Simulation summary

HSE06+D3(BJ) gives monoclinic TiHf₂S₅Se (Cm, monoclinic) (remark: doubtful) a CBM effective mass of 0.58 m_e.

EV93 predicts that orthorhombic Sb₂SiO₅ (Cmc2₁, orthorhombic) has a CBM effective mass of 0.43 m_e.

DFT (LDA) predicts that Mg3Cd3SeTe5 (P3m1) has a CBM effective mass of 0.12 m_e.

DFT (r2SCAN) predicts that Li2CdZnSb2 (R3m) has a CBM effective mass of 0.08 m_e.

PBEsol+D3 gives monoclinic Zn₂Be₂TeSe₃ (C2, monoclinic) a CBM effective mass of 0.18 m_e.

DFT (r2SCAN) predicts that Mg2Nb2S7 (C2/m) has a CBM effective mass of 0.53 m_e.

AM05 predicts that rhombohedral Al₄InP₃Sb₂ (R3m, rhombohedral) (remark: doubtful) has a CBM effective mass of 0.14 m_e.

DFT-PBEsol predicts that Cd3Zn3S5Se (P3m1) has a CBM effective mass of 0.13 m_e.

HSE06+D3(BJ) gives trigonal PtZr₂S₄Se₂ (P3m1, trigonal) a CBM effective mass of 0.62 m_e.

DFT-PBEsol gives orthorhombic Cd₂Hg₂MgS₅ (Imm2, orthorhombic) a CBM effective mass of 0.09 m_e.

BLYP gives SrCu2Te2 (I4/mmm) a CBM effective mass of 0.24 m_e.

DFT-PBEsol gives monoclinic SiC₃N₄ (Pm, monoclinic) a CBM effective mass of 0.75 m_e.

r2SCAN+D3(BJ)-ATM predicts that tetragonal rubidium tellurate (Rb₂TeO₄) (I4̄2m, tetragonal) has a CBM effective mass of 0.75 m_e.

vdW-DF3-opt1 gives hexagonal BiHgKF₆ (P6̄, hexagonal) (remark: doubtful) a CBM effective mass of 2.47 m_e.

DFT (LDA) predicts that cubic Cd₄Te₃Se (P4̄3m, cubic) has a CBM effective mass of 0.05 m_e.

LDA+U gives TiSiO4 (I-4) (remark: doubtful) a CBM effective mass of 4.57 m_e.

DFT-PBEsol predicts that rhombohedral ScSr₂SbO₆ (R3̄, rhombohedral) has a CBM effective mass of 0.64 m_e.

DFT-PBEsol gives trigonal AlCu₂ScO₄ (P3̄m1, trigonal) a CBM effective mass of 0.60 m_e.

DFT (r2SCAN) gives rhombohedral Al₅P₄As (R3m, rhombohedral) a CBM effective mass of 0.32 m_e.

DFT-PBEsol gives rhombohedral MgB₂GeO₆ (R3̄, rhombohedral) a CBM effective mass of 1.05 m_e.

HISS predicts that monoclinic ZnCu₂GeTeS₃ (Cm, monoclinic) (remark: doubtful) has a CBM effective mass of 0.20 m_e.

DFT (r2SCAN) gives tetragonal Zn₂Cd₂SeTe₃ (P4̄m2, tetragonal) a CBM effective mass of 0.10 m_e.

optPBE-vdW gives rhombohedral Sc₃Y₂N₅ (R3m, rhombohedral) (remark: doubtful) a CBM effective mass of 0.93 m_e.

DFT (r2SCAN) gives rhombohedral Ge₄SSeTe₂ (R3m, rhombohedral) a CBM effective mass of 0.24 m_e.

DFT-PBEsol gives MgAl2GeO6 (R3) a CBM effective mass of 0.39 m_e.

DFT-PBEsol predicts that orthorhombic Cd₂Zn₂RhSc (Imm2, orthorhombic) (remark: doubtful: the gap is so narrow that the bands may be inverted) has a CBM effective mass of 1.04 m_e.

DFT-PBEsol gives monoclinic Zn₂HgCd₃Se₆ (Cm, monoclinic) a CBM effective mass of 0.04 m_e.

PBEsol+D3(BJ) predicts that Lu2Sn2O7 (C2/m) has a CBM effective mass of 0.38 m_e.

revTPSS gives trigonal AlB₂P₂Sb (P3m1, trigonal) a CBM effective mass of 0.35 m_e.

optPBE-vdW predicts that Mg3CdO4 (Imm2) has a CBM effective mass of 0.30 m_e.

TASK predicts that orthorhombic PdCaO₃ (Cmcm, orthorhombic) has a CBM effective mass of 1.15 m_e.

rSCAN predicts that monoclinic TaRbOBr₄ (C2, monoclinic) (remark: doubtful) has a CBM effective mass of 1.43 m_e.